crystal & symmetry & case & functional & remark & result \\
\hline
tetragonal Sn$_{2}$SSe & P4/mmm & - & DFT (PBEsol) & - & volume per atom 26 Å3/atom \\
trigonal Y$_{2}$AlN$_{3}$ & P$\bar{3}$m1 & - & DFT (PBE) & - & volume per atom 13 Å3/atom \\
AgCu2Sn & P3m1 & - & DFT (PBEsol) & - & E$_{form}$ 0.2 eV/atom \\
orthorhombic Fe$_{2}$MnCoPd$_{2}$Ni$_{2}$ & Pmmm & superlattice period 1 + 1 & DFT (PBEsol) & - & mass per unit volume 9.591 g cm⁻³; ⟨d$_{NN}$⟩ 2.554 Å; cell parameter a 3.609 Å; length of lattice vector b 3.621 Å; lattice constant c 7.363 Å; average distance from Co to its 12 nearest neighbors 2.558 Å \\
tetragonal lead(II) zirconate & P4mm & - & HSE06@PBE & - & calculated band gap 3.2 eV \\
orthorhombic Ti$_{2}$PdPtGeSi & Pmm2 & superlattice period 1 + 1 & r2SCAN0 & - & calculated band gap 1.9 eV \\
molybdenum(IV) telluride & - & two-dimensional crystal, bilayer, one layer rotated by 180°, Te at the hollow site & rev-vdW-DF2 & - & ionization energy 5.1 eV \\
trigonal CoIr & P$\bar{3}$m1 & superlattice period 3 + 3 & DFT (PBE) & - & density of states within about 0.4 eV of the Fermi energy 1.225 states/eV per atom; DOS spin polarization near E$_{F}$ -32.51 %; largest single-site spin moment (m$_{max}$) 1.780 μ_B; isotropically averaged Drude plasma energy 6.693 eV; Drude ħω_p (ab-plane component) 7.279 eV; free-carrier plasma energy in the c direction 5.330 eV \\
BiSbTe$_{3}$ & - & two-dimensional crystal, double layer, interlayer rotation 180°, Te over a subsurface Te site & r2SCAN+D3(BJ) & - & calculated band gap 0.7 eV \\
orthorhombic LaYRh$_{2}$As$_{2}$ & Imm2 & superlattice period 1 + 1 & PET-OMat-S (machine-learned potential) & - & Debye temperature from elastic constants 209.2 K \\
CdHgSe2 & P3m1 & 4 + 4 superlattice & Stillinger-Weber (force field) & - & volume per atom 28 Å3/atom \\
Cu3PdN & Pm-3m & - & DFT (PBE) & - & E$_{form}$ 0.1 eV/atom \\
CoB & Cmcm & - & rev-vdW-DF2 & - & density of states within about 0.4 eV of the Fermi energy 0.467 states/eV per atom \\
trigonal LiScSeS & P3m1 & superlattice period 2 + 2 & HSE06 hybrid DFT & - & calculated band gap 1.8 eV \\
hexagonal In$_{2}$AlGaO$_{6}$ & P$\bar{6}$m2 & superlattice period 1 + 1 & SevenNet-l3i5+D3(BJ) (machine-learned potential) & - & Debye temperature from elastic constants 525.0 K \\
ZrNbCN & R3m & - & DFT (PBEsol) & - & density of states within about 0.4 eV of the Fermi energy 0.324 states/eV per atom \\
monoclinic Hf$_{3}$Zr$_{3}$C$_{2}$N$_{2}$ & Pm & superlattice period 2 + 2 & DFT-LDA & - & volume per atom 14 Å3/atom \\
monoclinic Ba$_{2}$Cd$_{2}$BiAsF$_{2}$ & P2$_{1}$/m & superlattice period 2 + 2 & DFT (PBE) & - & E$_{form}$ -1.8 eV/atom \\
trigonal Zn$_{2}$TeSe & P3m1 & - & Stillinger-Weber (force field) & - & incompressibility 78 GPa \\
monoclinic Na$_{2}$MgGeO$_{4}$ & C2/m & - & DFT (PBEsol) & - & volume per atom 10 Å3/atom \\
orthorhombic Y$_{2}$TlInO$_{2}$Se$_{2}$ & Pmm2 & superlattice period 1 + 1 & PBE0@PBE & - & calculated band gap 1.6 eV \\
monoclinic AlGaAsSb & Pm & superlattice period 1 + 1 & PET-OMAD-S (machine-learned potential) & - & volume per atom 26 Å3/atom \\
MoSTe & - & two-dimensional crystal, bilayer, 180° twist, S on top of Te & optB88-vdW & - & binding energy per unit area between the two layers 0.299 J m⁻² \\
WSSe & - & two-dimensional crystal, parallel bilayer, Se-on-W stacking & r2SCAN+rVV10 & doubtful & CBM depth below vacuum 4.8 eV \\
trigonal HfZrW$_{2}$N$_{4}$ & P$\bar{3}$m1 & superlattice period 2 + 2 & DFT (PBE) & - & density of states within about 0.4 eV of the Fermi energy 0.311 states/eV per atom \\
tetragonal BST 50/50 & P4/mmm & superlattice period 1 + 1 & rigid-ion Morse (force field) & - & volume per atom 12 Å3/atom \\
triclinic CoCuAs$_{2}$P$_{2}$ & P$\bar{1}$ & superlattice period 2 + 2 & WC & - & calculated band gap 0.0 eV \\
LiCdB2 & P-6m2 & 3 + 3 superlattice & DFT (PBEsol) & - & mass per unit volume 4.839 g cm⁻³; ⟨d$_{NN}$⟩ 2.017 Å; lattice constant c 9.762 Å; average distance from Cd to its 3 nearest neighbors 2.428 Å \\
Sb$_{2}$Se$_{2}$Te & - & two-dimensional crystal, bilayer, 180° twist, Se on top of Te & DFT-LDA & - & CBM depth below vacuum 4.8 eV \\
tetragonal Ga$_{2}$AsP & P$\bar{4}$m2 & superlattice period 3 + 3 & PET-OMat-S+D3(BJ) (machine-learned potential) & - & incompressibility 73 GPa \\
rhombohedral ZnCdC$_{2}$O$_{6}$ & R32 & superlattice period 2 + 2 & rVV10 & - & m$_{h}$* (harmonic average over directions) 2.098 mₑ \\
lead monoselenide & - & two-dimensional crystal, parallel bilayer, Pb-on-Se stacking & HSE06 hybrid DFT & doubtful & ionization energy 6.7 eV \\